Calculated properties

* MnFe2Sb2(PO4)6 [R-3]: r²SCAN+U and HSE06 ε$_s$ 8.3